At the r²SCAN+rVV10 level, amorphous Si48C24B17N11 at 2.721 g/cm³ (remark: a learned potential made the glass) shows an elastic modulus (E) of 220 GPa, a mean coordination of 3.89, an average bond length of 1.936 Å, a formation energy per atom of 0.0338 eV/atom and a pressure (p) of -0.98 GPa.

According to r²SCAN, (SiO₂)₀.₅(Nb₂O₅)₀.₁₉(GeO₂)₀.₃₁ glass (remark: a learned potential made the glass) has a low-frequency dielectric constant of 7.29.